First-principles data

HISS gives ScTiIn (Cmcm) a net magnetic moment of 0.7 μB/atom.